DFT results

HSE06 gives Hf-site Sr paired with an O vacancy defect (Sr$_\text{Hf}$–v$_\text{O}$) in baddeleyite-type hafnium oxide (charge +1, spin 1/2, on the O site with 3 Hf at a mean 2.08 Å, about C1 symmetry, nucleus: Hf with 7 O at 2.05 to 2.19 Å, 2.06 Å from the atom with the most spin) (remark: this charge is never the stable one; the isotropic part lacks core polarization) an isotropic component of the ¹⁷⁷Hf hyperfine tensor of -25.4 MHz and a ¹⁷⁷Hf anisotropic hyperfine parameter b (A∥ = a + 2b) of 0.73 MHz.